Computed values

Within rev-vdW-DF2//r²SCAN+rVV10, a neutral Ga atom on Si's site in clean Si(001)-2×1 capped by two atomic layers of Ge (surface cell area 2.36 nm²) (remark: r2SCAN+rVV10 missed its lab check) is found to have a segregation energy from layer 9 to layer 3 (between dimer rows), negative if favorable of -0.56 eV, an energy change on moving the atom from the ninth to the fourth layer, between dimer rows of -0.35 eV, a layer-9-to-layer-4 segregation energy, beneath-dimer-row position, negative values favour segregation of -0.20 eV and a segregation energy from layer 9 to layer 6, negative if favorable of -0.12 eV.